Computed values

Compound	Space group	Theory	Remark	Net magnetic moment [μB/atom]
NiAsTe	P2$_{1}$3	r2SCAN	-	0.00
Pb$_{2}$Re$_{2}$O$_{9}$ (lead rhenium oxide)	I$\bar{4}$	r2SCAN	-	0.00
BeGa$_{2}$O$_{4}$ (beryllium gallium oxide)	I$\bar{4}$2d	r2SCAN	-	0.00
MgAlVO4	Imma	r2SCAN+U	-	0.00
trigonal Y$_{2}$O$_{2}$S	-	r2SCAN	-	0.00
Ni$_{5}$Te$_{4}$ (nickel telluride)	Pmm2	r2SCAN	-	0.00
SmWO3N	P-1	r2SCAN	4f moments left out	0.00
perovskite-type LaRh$_{3}$B	-	LDA	-	0.00
SiTeSe	I2$_{1}$2$_{1}$2$_{1}$	r2SCAN+rVV10	-	0.00
Cu3BS4	P-43m	r2SCAN	-	0.00
Fe2GeO5	Imm2	r2SCAN+U	-	0.00
Tl2Pb2Zr2TaNbO12	Pm	r2SCAN	-	0.00